PBEsol + transition-state theory with r2SCAN vibrations predicts that Al6Re in Cmcm, #63 (0.2 at.% excess Al) (remark: the same calculation in r2SCAN missed its lab check on diffusion in compounds; a lower path may exist; may depend on the cell's size) has an E_a of Re net-transport diffusivity (not tracer) at 300 °C, ∥ c of 3.82 eV, a log₁₀(D_c / cm² s⁻¹) for net Re transport at 100 °C (non-tracer) of -54.2, a log₁₀(D_c / cm² s⁻¹) for net Re transport at 300 °C (non-tracer) of -36.2 and a log₁₀(D_c / cm² s⁻¹) for net Re transport at 400 °C (non-tracer) of -31.2.